compound & symmetry & theory & interband part of Im ε(ω) at a photon energy of 0.5 eV & interband part of Im ε(ω) at a photon energy of 0.75 eV & interband part of Im ε(ω) at a photon energy of 1 eV & interband part of Im ε(ω) at a photon energy of 1.25 eV & interband part of Im ε(ω) at a photon energy of 1.5 eV & interband part of Im ε(ω) at a photon energy of 2 eV \\
\hline
Pd$_2$TeSe$_2$ & P2$_1$/m, No. 11 & DFT-r2SCAN & 57 & 44 & 39 & 31 & 24 & 16 \\